DFT results

perovskite-type SrTiO3 with 1 Zn on the Ti sublattice and 1 vacancy on the O sublattice per 8 formula units, lowest-energy configuration found, zero stress, space group P1, pseudocubic axes with a ≤ b ≤ c
functional: r2SCAN+rVV10
remark: this method missed its lab check; the cell is polar, so this may be a frozen ferroelectric's response; its symmetry isn't settled; omits the quantum motion that keeps real SrTiO3 non-polar
soft-mode wavenumber along a: 93 1/cm
soft-mode frequency (E ∥ b): 73 1/cm
soft phonon frequency for polarization along c: 18 1/cm
Δε_soft/ε_ion along a: 0.61
soft-mode dielectric strength normalised to the sum over all polar phonons (E ∥ b): 0.30
relative contribution of the soft mode to the lattice dielectric constant along c: 0.38

W in place of one Si atom 0.3 Å below the Ni/Si-terminated NiSi(111) surface, axes b < a < c, W relaxes off the site
functional: r2SCAN+rVV10 on rescaled rev-vdW-DF2 geometries
remark: the same calculation in rev-vdW-DF2 missed its lab check on pure metals
substitutional formation energy E_form (W supplied by solid tungsten, Si removed to solid silicon): 2.72 eV
impurity segregation energy, E(this site) − E(same site type 4.9 Å deep): -0.42 eV

clean silicon (001) surface with a 2×1 reconstruction, reaction Si2Cl6(g) → SiCl3* + SiCl3* (dissociative adsorption; the two halves go to the two atoms of one dimer) at whichever two nearby dimer atoms give the lowest path (bare Si and bare Si), cell cross-section 2.36 nm² parallel to the surface
functional: r2SCAN+rVV10
change in zero-point energy from the separated reactants to the product: 0.04 eV

splitting of a free SiF2(OH)2 molecule into neutral SiF(OH)2 and F fragments
functional: r2SCAN-D4//ωB97X-D3(BJ)
remark: not checked against measurements
energy required to break the bond at T = 0 K: 6.86 eV

elementary step cyclo[C(C(C)(CH3))CHCC(CH2)CHCH]* + O* -> cyclo[C(C(C)(CH3))CCC(CH2)CHCH]* + OH* on the Ru(0001) surface
functional: rev-vdW-DF2
remark: this method missed its lab check; the barrier may be too low, as DFT didn't follow the whole path
energy barrier measured from the isolated adsorbed reactants: 1.79 eV

disordered RuO2 adlayer on Ru(0001) with surface OH coverage of 3.8 per nm² (model of native RuOx on Ru), reaction O-H* + RuO4 → O-RuO3(OH)*, cell footprint 1.57 nm²
functional: RPBE//r2SCAN+rVV10
remark: not checked against measurements; its electronic state is in doubt; one patch of a glass that a learned potential made; other bonds change too
energy of the adsorbed products relative to the separated reactants, with surface annealing: 0.06 eV

amorphous HfO2 with 6.7 OH per nm², Hf atom (bonded to 4 F, and to 3 O of the surface) of intact adsorbed HfF4, coverage 0.84 per nm²
functional: r2SCAN ΔSCF on r2SCAN+rVV10 geometries
remark: its lab check passed, but had no case like this; one small patch, and a learned potential made the glass; its calibration, in a metal, may not carry over; less sure for a transition metal in a compound
Hf 4f7/2 binding energy (referenced to the vacuum level of the adsorbate-free surface, calibrated to one measured line): 21.96 eV

single Y atom on freestanding 1H-TaS2 monolayer with one S vacancy in the top S layer
functional: RPBE on rev-vdW-DF2 geometries
remark: the same calculation in r2SCAN+rVV10 missed its lab check
E_sheet + E_free atom − E_sheet+atom at the most stable site: 5.31 eV
transition-state energy relative to the isolated atom, for passage through the sheet: -1.90 eV
most favorable site energy, adatom on the perfect sheet as reference: 0.56 eV
relative energy of the pass-through transition state (zero: adatom on pristine sheet): 3.97 eV

SiSiSi on the (111) surface of rhodium
functional: rev-vdW-DF2
remark: an adsorbate's atoms are at most weakly bonded to each other
nearest surface Rh distance from adsorbate Si: 2.31 Å
d_Si–Si of the adsorbed species: 2.81 Å

polar orthorhombic (Pca21) ZrO2 with Gd on 3.12% of the cation sites, Ga on 3.12% of the cation sites and compensating vacancies on 1.56% of the O sites, stress-free, one quasi-random Zr30GdGaO63 cell
functional: DFT (LDA)
remark: not checked against measurements
cell parameter a: 5.203 Å
b: 5.028 Å
lattice constant c: 5.047 Å

formation of MoO(SiH3)(OH)Br2 from MoO2Br2 and SiH4 via gas-phase addition
functional: transition-state theory with Eckart tunneling on PW6B95-D3(BJ)//ωB97X-D3(BJ)
remark: not checked against measurements; may be far slower at low pressure
log10(k∞/cm³ molecule⁻¹ s⁻¹) at 100 °C: -36.3
log10(k∞/cm³ molecule⁻¹ s⁻¹) at 200 °C: -31.6
log10(k∞/cm³ molecule⁻¹ s⁻¹) at 300 °C: -28.4
log10(k∞/cm³ molecule⁻¹ s⁻¹) at 400 °C: -26.0

amorphous InGaZnO4 (cooled at 270 K/ps), O atom (bonded to 1 In and 3 Zn at 1.89 to 2.17 Å) (the lower in coupling of 2 such), defect-free, quenched sample 8
functional: r2SCAN with semicore states
remark: such values missed their lab check; a learned potential made the glass
C_Q (e²qQ/h) of ¹⁷O: 2.58 MHz